RPBE predicts that Mn impurity diffusion in bulk bcc-Mo (remark: the same calculation in r2SCAN missed its lab check) has a substitutional Mn energy relative to the most stable Mn site there of 0.00 eV and an energy of the Mn_Mo–v_Mo pair above the most favourable Mn configuration there of 2.70 eV.

PBEsol ΔSCF on r2SCAN+rVV10 geometries predicts that a Br atom (in Br3Si; bonded to Si; one of 2 alike) of reacted SiBr4 (split into Br3Si (on O and Zr) and Br (on Zr)) on pristine monoclinic ZrO<sub>2</sub>(-111) (coverage = 0.75/nm2) (remark: its lab check passed, but had no case like this; other products may be lower) has an E<sub>B</sub>(Br 3d5/2) (adsorbate-free surface E<sub>vac</sub> = 0, calibrated to one experimental line) of 75.72 eV.

r2SCAN + Landauer transport predicts that Ta_Al substitution at the Σ3 (111)[1-10] STGB in CsCl-type RuAl (3.24 at/nm² of solute) (remark: this method missed its lab check on pure metals' clean boundaries; the solute hardly binds there; the solute's site lies off the boundary plane; may not be converged) has a Δγ<sub>GB</sub> (specific resistance change from the clean GB) of -0.13 fΩ m², a specific resistance of 1.38 fΩ m², a ⟨R⟩, average electron reflection probability of 65.7 % and a Landauer conductance per unit area of 0.4764 ×10¹⁵ S/m².

r2SCAN on HSE06 geometries gives Lu on Hf's site next to Sn on Hf's site in monoclinic HfO2 (P21/c) (charge +1, spin 1, about C1 symmetry, nucleus: O with 1 Sn at 2.01 Å, 1 Hf at 2.10 Å, 1 O at 2.26 Å and 1 Lu at 2.38 Å, 2.98 Å from the atom with the most spin) an electric quadrupole interaction constant eQV_zz/h of O-17 of 5.99 MHz and a site spin magnetisation (Voronoi-cell integration) of 0.352 electrons.

rev-vdW-DF2 gives the band of the O-H stretch of hydrogen-bonded OH bonded to Ga (one mode per cell) at the reacting site before the step O-ZrCl3* + H2O → O-ZrCl2(OH)* + HCl (earlier: ZrCl4 binds at O-H and loses Cl as HCl) on amorphous InGaZnO4 with 6.9 OH per nm² (1.2 nm² cell) (remark: not checked against measurements; one small patch, and a learned potential made the glass; other bonds also changed, which the equation doesn't show) an IR band intensity per simulation cell (electric field along the surface normal) of 0.8 km/mol.

harmonic transition-state theory on optB88-vdW//rev-vdW-DF2 predicts that the reaction of adsorbed Ir(CH<sub>2</sub>CHCH<sub>2</sub>)(CO)<sub>3</sub> with adsorbed O to give adsorbed Ir(CH<sub>2</sub>CHCH<sub>2</sub>)(CO)<sub>2</sub> and adsorbed CO<sub>2</sub> on Ir(211) pre-covered with 7.7 O atoms per nm² (surface cell area 1.82 nm²) (remark: the same calculation in rev-vdW-DF2 missed its lab check on clean surfaces' barriers; an adsorbed state may be short-lived; it may split as it lands; the barrier may be too high, as the path starts above the reactants' lowest state; a lower path, on which other bonds change too, may exist; may be too fast, as any rise to the separated fragments isn't counted) has a log10 k<sub>fwd</sub> (s⁻¹ per site, unit coverages) at 200 °C of -1.3, a log10 k<sub>fwd</sub> (s⁻¹ per site, unit coverages) at 300 °C of 1.0 and a log10 k<sub>fwd</sub> (s⁻¹ per site, unit coverages) at 400 °C of 2.7.

r2SCAN+rVV10 gives the etch step *AlCl2 + HCl(g) → *AlCl2-Cl + H (on 1 Cl) (HCl splitting its H-Cl bond; once the site has reacted with 2 HCl) on clean α-Al<sub>2</sub>O<sub>3</sub>(1-102) surface (1.22 nm² surface cell) (remark: not checked against measurements; other bonds change too; the product isn't quite the equation's) an energy of reaction (infinitely separated reactants to product) of -0.34 eV.

r2SCAN+rVV10//rev-vdW-DF2 predicts that the sublimation 1/3 Zn3(C5H12N3)3(Et)3(s) → ZnC7H17N3(g) (C5H12N3 has SMILES CN(C)C(=[N-])N(C)C) (molecular crystal, space group P-1, 2 formula units per primitive cell) (remark: the same calculation in rev-vdW-DF2 missed its lab check on differences between like compounds) has a magnitude of the static lattice energy (vibrations neglected) of 165.5 kJ/mol and an approximate solid-to-gas enthalpy change at 298 K (static energy change − 2RT) of 160.6 kJ/mol.

transition-state theory on RPBE with r2SCAN+rVV10's prefactor predicts that an individual Al atom on the (100) surface of Rh (remark: the same calculation in r2SCAN+rVV10 missed its lab check on barriers) has a single-path hopping rate in the most favorable direction at 25 °C of 0.0019 s⁻¹, a single-path hopping rate in the most favorable direction at 100 °C of 2.6 s⁻¹, a single-path hopping rate in the most favorable direction at 250 °C of 9900 s⁻¹ and a single-path hopping rate in the most favorable direction at 400 °C of 950000 s⁻¹.

HSE predicts that substitutional cadmium on the germanium site (CdGe) in rutile GeO<sub>2</sub> (charge 0, spin 1, about D2h symmetry, nucleus: O with 2 Ge at 1.84 Å and 1 Cd at 2.04 Å, 2.04 Å from the atom with the most spin, mean of 2 alike) has a N<sub>p</sub>↑ − N<sub>p</sub>↓ in the atom's PAW sphere of 0.183 electrons.

HSE06 on r2SCAN geometries gives an O atom (bonded to 4 Zn; 3.17 Å from the defect) at interstitial H (charge -1; as a hydroxyl; nearest metals Zn at 2.2 Å, Zn at 2.4 Å, Ga at 2.4 Å, Zn at 2.7 Å and Zn at 2.8 Å) in amorphous phase of In-Ga-Zn-O with 1:3:6 cation stoichiometry (remark: such values missed their lab check; a learned potential made the glass; metals trap two of the electrons, and in HSE06 such forms are almost never as stable as charge +1; includes a lasting rearrangement of the glass) a C_Q(¹⁷O) of -1.92 MHz.

PBE0-D3(BJ)/SMD//B3LYP-D4 predicts that the NH<sub>3</sub>-facilitated reaction of water with SiF<sub>3</sub>-H that breaks the Si–H bond in aqueous solution (3 additional explicit H₂O, etchant at 1 mol L⁻¹, associative reaction path) (remark: this method missed its lab check) has a Gibbs energy change ΔG for forming the prereaction complex from the separated reactants at 25 °C of 33.2 kJ/mol, a ΔG(INT1, adduct) at 25 °C relative to separated reactants of -40.6 kJ/mol, a ΔG<sub>TS2</sub> relative to the free reactants (Si-O bond forming, T = 25 °C) of -0.7 kJ/mol, a free energy of intermediate 2 (an adduct) with respect to the isolated reactants at 25 °C of -3.5 kJ/mol, a Gibbs energy of the third transition state relative to the separated reactants (Si-H breaks and 3 H transfers, 25 °C) of 45.4 kJ/mol and a Gibbs free energy of the product complex relative to the separated reactants at 25 °C of -116.4 kJ/mol.

rev-vdW-DF2//r2SCAN+rVV10 predicts that the ligand transfer O* + BF3 → O-BF2* + F*, which hands F to a top Y atom (originally bonded to 5 O) on clean Y<sub>2</sub>O<sub>3</sub>(111) slab with the bixbyite structure (1.94 nm² surface cell) (remark: not checked against measurements) has an adsorption energy before reaction (negative if bound) of -2.62 eV.

DD-RSH-CAM predicts that Pt on Ge's site in cristobalite-like GeSe2 (I-42d) (remark: spin-orbit coupling matters here, and is left out; less sure for a partly filled d or f shell) has a trap level E<sub>t</sub> − E<sub>v</sub> (1-/2-) of 1.92 eV, a trap depth E<sub>c</sub> − E<sub>t</sub> (1-/2-) of 0.93 eV, a trap level E<sub>t</sub> − E<sub>v</sub> (2-/3-) of 2.51 eV and a trap depth E<sub>c</sub> − E<sub>t</sub> (2-/3-) of 0.34 eV.

rev-vdW-DF2 predicts that the band of the Si-O stretch of O bonded to Si and Ta (mixed with the motion of the slab's own bonds; one mode per cell) at the reacting site before the step Ta-O-H* + HfCl4 → Ta-O-HfCl3* + HCl (earlier: TaCl5 binds at O-H and loses Cl as HCl, then H2O replaces the grafted group's Cl with OH, releasing HCl (four times)) on α-cristobalite SiO2(101) with 4.9 single silanols per nm² (1.6 nm² cell) (remark: such values missed their lab check in r2SCAN+rVV10) has a vibrational frequency in the harmonic approximation of 1008 cm-1.

r2SCAN ΔSCF gives B on Be's site next to F on O's site in wurtzite BeO (P63mc) (charge 0, atom: O with 1 B at 1.45 Å and 2 Be at 1.59 to 1.60 Å, 1.5 Å from the defect) (remark: such values missed their lab check) an O 1s core-electron binding energy shift (ΔCEBE) relative to the pristine lattice of -0.58 eV, an initial-state contribution to the O 1s core-level shift relative to the perfect crystal of -0.32 eV and a final-state contribution to the O 1s core-level shift relative to the perfect crystal of -0.26 eV.

harmonic transition-state theory on r2SCAN+rVV10//rev-vdW-DF2 predicts that the reaction SiH2Cl2* → SiHCl2* + H* on Si-terminated IrSi(011) (axes b < a < c) precovered with 19.1 Ir per nm² (1.57 nm² cell) (remark: the same calculation in rev-vdW-DF2 missed its lab check on clean surfaces' barriers; an adsorbed state may be short-lived; the saddle is mainly another motion than the bond's breaking) has a log10 of the reverse rate constant in s⁻¹ at 300 °C, per site at unit coverages of -6.9.

GGA-PBEsol predicts that a free-standing 1.47 nm diameter [111] nanowire of CoAl (Pm-3m) (74 atoms per repeat, as Al37Co37) has a N<sub>broken</sub>/N<sub>bulk</sub> for bonds no longer than 2.93 Å in the ideal cut of 16 % and a share of atoms with fewer nearest neighbours than in the bulk (ideal cut) of 49 %.

RPBE//r2SCAN+rVV10 predicts that the etch step *ZnF + *O + HF(g) + HF(g) → *ZnF-F + *O-H + HF(g), where F is shared with Zn and Zn (HF splitting its H-F bond over ZnF and O, with a second HF as the proton's relay) on wurtzite-structure ZnO(10-10) fluorinated with 11.9 F/nm² (site Zn initially bonded to O (1.88 Å), O (1.93 Å), O (1.99 Å) and F (2.05 Å), 1.34 nm² cell) (remark: not checked against measurements; a barrierless path may exist; a higher saddle may lie on the way; the saddle covers only a later part of the step; the saddle may be that of another motion; the surface is metastable, as it has a lower form) has an energy barrier measured from the path's initial state of 0.07 eV, a transition-state energy relative to the separated reactants of -0.59 eV and an overall energy barrier (largest increase from any state to a subsequent one, including desorption) of 0.48 eV.

r2SCAN+rVV10 on rescaled rev-vdW-DF2 geometries predicts that a layer of atomic H on the Ru(10-11) surface (15.1 H atoms/nm²) (remark: the same calculation in rev-vdW-DF2 missed its lab check on pure metals) has a mean adsorption energy per H atom relative to gaseous ½ H<sub>2</sub>, negative if exothermic of -0.62 eV.

HISS predicts that an Si-for-Ga substitution at a Ga dangling bond with three N back-bonds near the interface of SiO<sub>2</sub> on polar Al<sub>0.25</sub>Ga<sub>0.75</sub>N surfaces (0.5 Å deep in Al<sub>0.25</sub>Ga<sub>0.75</sub>N, measured from interface 1, its cation face (0001) adjoining SiO<sub>2</sub>) (remark: one site in one model; shallow levels aren't counted; a nearby site is lower; a lower state of another sort isn't counted; the carrier is trapped on other atoms nearby) has a most stable defect charge state with the Fermi energy at the valence-band maximum of Al<sub>0.25</sub>Ga<sub>0.75</sub>N of 2 e and a stable charge state at the CBM of Al<sub>0.25</sub>Ga<sub>0.75</sub>N of -1 e.

PBEsol on HSE06 geometries gives a gallium–cobalt defect pair (Ga<sub>Si</sub>–Co<sub>i</sub>) in Si (charge 0, spin 1, about C3v symmetry, nucleus: Si with 4 Si at 2.35 to 2.36 Å, 4.52 Å from the atom with the most spin, mean of 3 alike) a site spin magnetisation (Voronoi-cell integration) of 0.008 electrons.

a mean-field microkinetic model on optB88-vdW//rev-vdW-DF2 (worse than guessing on published processes) predicts that thermal Ni ALD on Ni(111) with Cp2Ni dosed before NH<sub>3</sub> (doses: 10 Pa for 2 s then 100 Pa for 10 s, with 5 s purges) (remark: this model missed its lab check; the model has no sink for the precursor's carbon, so any that stays limits growth; saturation is unsure, as dense layers rebuild the surface) has a lowest deposition temperature within the ALD window, scanned from 50 to 400 °C of 375 °C.

RPBE on r2SCAN+rVV10 geometries predicts that a ferroelectric Pca2_1 Hf<sub>0.5</sub>Zr<sub>0.5</sub>O<sub>2</sub>(001) film sandwiched between W(110) electrodes under short-circuit conditions (monodomain layer 8 cation planes thick, ordered cation sublattice, abrupt junctions, bcc W strained to be commensurate with the layer, P measured from cubic fluorite, H-rich upper interface (1/2 extra per outermost cation), polarized toward it) (remark: not checked against measurements) has an internal electric field along the film normal (positive along the polarization) of 1.7 MV/cm.

BEEF-vdW on rev-vdW-DF2 geometries gives an ordered monolayer of the phosphonic acid C11H26NO3P (R-PO(OH)2 → RPO3H* + ½ H2, R = 11-aminoundecyl) on bare Pt(111) (remark: not checked against measurements; a small difference, which magnifies errors) a ΔE<sub>rxn</sub> per additional molecule for a coverage change from 3.75 to 4.28 nm⁻² (exothermic if negative) of -1.4 eV.

ωB97M-V//r2SCAN+rVV10 predicts that the ligand transfer F* + AlCl2(CH3) → Cl* + AlFCl(CH3), which hands Cl to a top Sn atom (originally bonded to 6 F) on (001) SnF<sub>4</sub> surface (1.65 nm² surface cell) (remark: r2SCAN+rVV10 missed its lab check on barriers; a higher saddle may lie on the way) has an activation energy from the adsorbed state of 0.27 eV, a transition-state energy relative to the separated reactants of -0.98 eV, an E<sub>a</sub>,rev (from the adsorbed products) of 0.71 eV and an overall barrier including desorption (largest rise from any state to a later one) of 1.09 eV.

ωB97M-V/C-PCM//B3LYP-D4 gives HF<sub>2</sub>⁻ attack on Si(OH)<sub>3</sub>-OH in aqueous solution with Si–O bond cleavage (2 additional explicit H₂O, etchant at 1 mol L⁻¹, associative reaction path) (remark: this method missed its lab check; the change with temperature is unreliable) a common logarithm of the transition-state theory (TST) rate per bond per second in 1 molar etchant at 80 °C of 4.9.

r2SCAN ΔSCF on r2SCAN+rVV10 geometries predicts that a C atom (bonded to 2 H, N and C; one of 4 alike) of intact adsorbed Hf(NEtMe)4 on bare Al(111) slab (coverage = 0.69/nm2) (remark: not checked against measurements) has a core-level C 1s binding-energy shift (relative to C bonded to 2 H, N and C in gaseous Hf(NEtMe)4, after adding the adsorbate-free surface's work function) of -0.69 eV, an initial-state part of the C 1s shift (relative to C bonded to 2 H, N and C in gaseous Hf(NEtMe)4, after adding the adsorbate-free surface's work function) of 1.18 eV and a final-state (screening) part of the C 1s shift (relative to C bonded to 2 H, N and C in gaseous Hf(NEtMe)4, after adding the adsorbate-free surface's work function) of -1.87 eV.

r²SCAN gives titanium substituted for silicon at the (111) twin boundary in MnP-structured NiSi (solute on the Si site 1.6 Å away from the interface plane, boundary area of 1.14 nm² per solute atom) (remark: not checked against measurements) a solute binding energy relative to a substitutional site in bulk NiSi, negative if bound of 0.24 eV.

CCSD(T)//ωB97X-D3(BJ) predicts that gaseous InMe3(NHMe2) (name: (dimethylamine)trimethylindium) (remark: not checked against measurements; the ion is at best metastable) has a vertical electron detachment energy of the weakly bound anionic fragment complex of 1.14 eV.

r2SCAN ΔSCF gives an In atom (neighbours O at 2.19, 2.21, 2.21, 2.22 and 2.23 Å; H at 1.78 Å; nearest metal In at 3.11 Å; 1.78 Å from the defect) at an O vacancy with one H 3.6 Å away (charge -1; as H on metal; the missing O was bonded to 3 In and 1 Ga; the metals nearest to the vacant site are Ga at 1.3 Å, In at 1.7 Å, In at 2.6 Å, In at 2.6 Å and In at 3.7 Å) in a-In-Ga-O (cation ratio In:Ga = 3:1) (remark: not checked against measurements; a learned potential made the glass; metals trap two of the electrons, and in HSE06 such forms are almost never as stable as charge +1; without the cell's charged background, about 0.2 eV higher per unit of positive charge) a ΔE<sub>B</sub>(In 3d) with respect to the pristine-film In average of -0.03 eV.

RPBE predicts that TaN (P-62m) (ε-phase structure, in shear on (01-10) along [0001], other stresses relaxed) (remark: the same calculation in r2SCAN missed its lab check; in r2SCAN an instability sets in before the peak) has an ideal shear strength (first maximum of the true stress) of 27.7 GPa.